First-principles data

According to r²SCAN+U, MnFeCl2F4 (space group #113) has an average volume per atom of 15.2 Å³ per atom.
According to DFT-r2SCAN, NaGdCu6O8 (space group #200) has an average volume per atom of 10.7 Å³ per atom.